## ordered Mg0.75Hg0.25S (P-43m, No. 215), +3% (110) biaxial strain
PBEsol results
minimum optical phonon frequency ω_min at the Γ point (imaginary modes negative): 55.99 cm-1
mean high-frequency relative permittivity: 5.184
directionally averaged long-wavelength refractive index: 2.277